First-principles data

r²SCAN+rVV10 predicts that a free-standing β-Ga$_2$O$_3$ (100) slab (C2/m phase) with 6 cation layers (indexed on a 12.2 × 3.0 × 5.8 Å cell, 2×1 cell, bare, doped with 2 N for O and 1 O vacancy per 35 Å² cell, dopants in the second cation layer) (remark: not checked against measurements) has an average change in bond vectors far from the dopants of 0.01 angstrom.